Simulation summary

Within r2SCAN, Ca2YIrO6(010) (space group P21/c) (terminated by O over O) is found to have an azimuthally averaged tensile surface stress of -0.4 N/m.
Within r2SCAN, Hf3TiSb2(001) (space group Immm) (terminated by Hf over Sb) is found to have an azimuthally averaged tensile surface stress of -2.1 N/m.